First-principles data

Formula  Symmetry  Case  Functional  Remark  Result
amorphous indium gallium zinc oxide with an atomic ratio of In:Ga:Zn = 2:1:1  -  O atom (bonded to 3 In and 1 Ga; 2.48 Å from the defect) at an O vacancy holding one H (charge -1; as H on metal; the missing O was bonded to 3 In and 1 Zn; nearest metals Zn at 1.7 Å, In at 1.9 Å, In at 2.0 Å, In at 2.4 Å and Ga at 3.7 Å)  r2SCAN meta-GGA  such values missed their lab check; a learned potential made the glass; it may ionize in a larger cell; metals trap two of the electrons, and in HSE06 such forms are almost never as stable as charge +1  quadrupole coupling C_Q of ¹⁷O -2.07 MHz; field-gradient asymmetry η 0.74
gaseous GaMe3(NMe3)  -  name: trimethyl(trimethylamine)gallium  G0W0@ωB97X-D3(BJ)//ωB97X-D3(BJ)  not checked against measurements  binding energy of occupied level 2 (counted from the highest, with levels of like energy grouped) 10.2 eV; binding energy of occupied level 3 (counted from the highest, with levels of like energy grouped) 12.8 eV; binding energy of occupied level 4 (counted from the highest, with levels of like energy grouped) 13.2 eV; binding energy of occupied level 5 (counted from the highest, with levels of like energy grouped) 13.8 eV; binding energy of occupied level 6 (counted from the highest, with levels of like energy grouped) 14.0 eV; binding energy of occupied level 7 (counted from the highest, with levels of like energy grouped) 14.9 eV
In-Zn-O in the amorphous phase (In:Zn at. ratio 1:2)  -  In atom (bonded to 5 O at 2.06 to 2.33 Å), defect-free, quenched sample 5  LAK on r²SCAN geometries  such values missed their lab check, which had only other elements; a learned potential made the glass  quadrupole coupling C_Q of ¹¹⁵In -275 MHz
reaction CH3C(O)O* + O* → CH2C(O)O* + OH* on the Ir(100) surface  -  -  r²SCAN+rVV10//rev-vdW-DF2  not checked against measurements  reaction energy (each species adsorbed separately) -0.31 eV
wurtzite BeO  P6_3mc, hexagonal  boron interstitial, charge +3  HSE06 hybrid DFT  -  distance from B to O (the 4th nearest O) 1.54 Å; stretching force constant between B and O (the 4th nearest O) 4.9 eV/Å²
hydroxylated m-HfO2(-111) with 2.3 terminal and 2.3 bridging OH groups per nm²  -  band of the skeletal bend at C bonded to Mo and O (mixed with the skeletal bend at Mo bonded to five C and O; the 2nd highest in wavenumber of 4 such; one mode per cell) at the reacting site after the step Mo(CO)6 → Mo(CO)5* + CO, 1.3 nm² cell  rev-vdW-DF2  such values missed their lab check in r2SCAN+rVV10; the product may have lower forms  harmonic wavenumber 457 cm-1
HfZrO4  Pc  Ga on Hf's site next to W on Hf's site, polar orthorhombic phase, Hf and Zr in alternate (001) planes, charge -1, spin 1, about C1 symmetry, nucleus: O with 1 W at 2.05 Å, 1 Hf at 2.11 Å and 1 Zr at 2.15 Å, 2.05 Å from the atom with the most spin  r²SCAN on HSE06 geometries  -  quadrupole coupling eQVzz/h of ¹⁷O 2.52 MHz; net spin on the atom (in its Voronoi cell) 0.079 electrons
α-cristobalite SiO2(101) with 4.9 single silanols per nm²  -  C atom (in C12H31GaN3; bonded to 2 H, N and C; C-N 1.47 Å, C-C 1.52 Å; one of 4 alike) of reacted Ga(NEt2)3 (turned into C12H31GaN3 (with H from the slab, on O)), coverage 0.61 per nm²  PBEsol ΔSCF on r²SCAN+rVV10 geometries  its lab check passed, but had no case like this; other products may be lower  core-level C 1s binding energy (from the vacuum level of the adsorbate-free surface, calibrated to one measured line) 291.05 eV
amorphous indium gallium zinc oxide with an atomic ratio of In:Ga:Zn = 2:1:2  -  O atom (of those within 4 Å) whose 1s level changes most at interstitial H (charge -1)  HSE06 ΔSCF on r²SCAN geometries  not checked against measurements; a learned potential made the glass; without the cell's charged background, about 0.2 eV higher per unit of positive charge; some sites aren't minima in HSE06; some sites include a lasting rearrangement of the glass; most sites probably have a lower form  core-level O 1s binding-energy shift (relative to its element's mean in the defect-free film, mean over the 4 sites where it's bonded to 1 In and 3 Zn) -0.41 eV
AlN  -  aluminum-site gold, net spin 3 μB at charge +1 and 2 μB at charge 0  DD-r²SCAN  such values missed their lab check  relaxation energy (charge +1, from the geometry of charge 0) 0.56 eV; Huang Rhys factor (charge +1, from the geometry of charge 0) 17; effective phonon energy (charge +1, along the +1/0 configuration coordinate) 24 meV; relaxation energy (charge 0, from the geometry of charge +1) 0.54 eV; Huang Rhys factor (charge 0, from the geometry of charge +1) 16; effective phonon energy (charge 0, along the +1/0 configuration coordinate) 25 meV
SiF3 adsorbed on Si-terminated tetragonal WSi2(112) precovered with 14.5 Si per nm²  -  1.24 nm² cell  rev-vdW-DF2  an adsorbed state may be short-lived; the search may have missed a lower arrangement of the layer  net Bader charge on the adsorbate -0.31 e; work function change on adsorption 0.32 eV; highest harmonic wavenumber of the adsorbate 891 cm-1
H interstitial in amorphous In-Ga-Zn-O (In:Ga:Zn = 1:3:2)  -  168-atom sample no. 1  r²SCAN + transition-state theory  a learned potential made the glass; the activation energy is too high, to judge by measurements  log10 of the defect's diffusivity in cm²/s (charge +1, at 100 °C) -18.7; log10 of the defect's diffusivity in cm²/s (charge +1, at 200 °C) -15.1; log10 of the defect's diffusivity in cm²/s (charge +1, at 300 °C) -12.7
h-BN  P6_3/mmc, hexagonal  complex of a vacancy on the nitrogen sublattice and boron-site beryllium, at the measured lattice, charge -2, atom: Be with 2 N at 1.60 Å and 2 B at 2.10 Å, part of the defect  r²SCAN ΔSCF  such values missed their lab check, which had only other elements; functionals differ on Be's initial-state shifts  initial-state part of the Be 1s shift (relative to Be on B's site at charge -1) 0.90 eV; final-state (screening) part of the Be 1s shift (relative to Be on B's site at charge -1) -0.77 eV
the first intermediate in the aqueous oxidation of the Si-H bond of Si(SiH3)(CH3)(OH)-H (a cluster model of silicon with carbon) by peracetic acid  -  3 further explicit waters, etchant at 1 mol/L, multistep oxidation; at this point: adduct  ωB97M-V/SMD//B3LYP-D4  -  Si-H Wiberg bond order (bond to the leaving group) 0.86; intrinsic atomic orbital charge on the central Si 1.06 e; intrinsic atomic orbital charge on the leaving H -0.19 e
InGaZnO4  P2/m, monoclinic  gallium-site antimony, Ga and Zn ordered in rows, charge 0, atom: Sb with 5 O at 2.02 to 2.26 Å, part of the defect  PBEsol ΔSCF on r²SCAN geometries  such values missed their lab check, which had only other elements  core-level Sb 3d binding-energy shift (relative to Sb on Ga's site at charge +2) -2.14 eV
V_O in amorphous In-Ga-Zn-O (In:Ga:Zn = 2:1:3 at. ratio)  -  mean over sites  HSE06 (relaxed in HSE06)  a learned potential made the glass; not checked against measurements; the RPA puts such levels lower in energy; leaves out sites that trap nothing, so probably too deep for the whole film; some of its traps are shallow in r2SCAN, and may ionise in a larger cell  transition level below conduction band (+2/0) -0.28 eV
adsorbate-free W (110) facet  -  Cl atom (in Cl3W; bonded to W, and to W of the surface; one of 2 alike) of the adsorbed product of the step WCl4* → WCl3* + Cl* (earlier: WCl5 dissociates at its bond to Cl), coverage 0.88 per nm²  r²SCAN+rVV10  the product may have lower forms  bond length Cl-W 2.44 Å; bond length Cl-W (to the surface) 2.63 Å; height above the adsorbate-free surface's top heavy atom 2.7 Å
a 2-atom Nb cluster on Si(100)-(2×1), with one H on each dimer atom  -  lowest form found, including any reaction with the surface  DFT (PBEsol)  the same calculation in r2SCAN+rVV10 missed its lab check; an atom lies within the surface; the lowest form lies wholly beneath the top layer; it reacts with the surface, and a lower structure may well be missing  binding energy per atom against isolated adatoms (positive if bound) 0.53 eV; energy per atom relative to the bulk metal 1.78 eV
isolated Bi adatom on the bare GaN(10-10) surface  -  unreacted with the surface  rev-vdW-DF2  the same calculation in r2SCAN+rVV10 missed its lab check  binding energy against the free atom (positive if bound) 2.27 eV
bare Mo(110)  -  surface Mo atom (bonded to H and 10 Mo, and to B of the adsorbate; level with the adsorbate-free surface's top heavy atom; one of 3 alike) beside intact adsorbed BH3, coverage 0.89 per nm²  r²SCAN ΔSCF on r²SCAN+rVV10 geometries  its lab check passed, but had no case like this  core-level Mo 3d5/2 binding energy (from the Fermi level, calibrated to one measured line) 227.75 eV; core-level Mo 3d5/2 binding-energy shift (relative to the substrate's own line) -0.15 eV; initial-state part of the Mo 3d5/2 shift (relative to the substrate's own line) -0.04 eV; final-state (screening) part of the Mo 3d5/2 shift (relative to the substrate's own line) -0.11 eV
MgO  -  magnesium-site zirconium, net spin 1 μB at charge +1 and 2 μB at charge 0  HSE06 hybrid DFT  such energies were too low in their lab check  vertical photoionization energy (electron release from charge 0) 1.92 eV; vertical emission energy if radiative (hole capture at charge 0) 4.62 eV
MeOH adsorbed on bare IrO2(110)  -  coverage 0.83 per nm², intact  vdW-DF2  the same calculation in r2SCAN+rVV10 missed its lab check; the thin slab distorts  adsorption energy (negative if bound) -1.72 eV
rhombohedral YOF  R-3m  interstitial Ar  r²SCAN with HSE06 band edges  a lower state may be missing; the carriers may be the host's own; a charge may not be stable; the host's gap may be too narrow  transition level above valence band (0/-2) 6.40 eV; transition level below conduction band (0/-2) 0.24 eV
substitutional defect Cd_W in an unsupported 2H-WS2 sheet one monolayer thick  -  -  r²SCAN+rVV10  such values missed their lab check  transition level above valence band (-1/-2) 2.23 eV; transition level below conduction band (-1/-2) -0.25 eV; transition level relative to the vacuum level (-1/-2) -3.72 eV